Q: What does HSE06 hybrid DFT give for an intact Si–O bond near the interface between HfSiO4 and Si(001) (0.1 Å into the Si from interface 1, the upper (001) face of Si against HfSiO4, total charge 0, reaction: among the atoms of Si-O + H2O, a step that breaks O-H and forms Si-O and O-H) (remark: one path at one site in one model; a more direct path may be much lower; not checked against measurements)?
A: The energy of the transition state relative to the neutral site alone and H2O in the gas is 1.65 eV.